First-principles data

* tungsten telluride (WTe2), two-dimensional (2D) nanosheet, two layers, turned 180°, Te over W: rev-vdW-DF2 a-axis length 3.537 Å, average nearest-neighbor distance ⟨d_NN⟩ 2.733 Å, geometric thickness (center to center of the outermost atoms) 10.74 Å, center-to-center interlayer distance 7.106 Å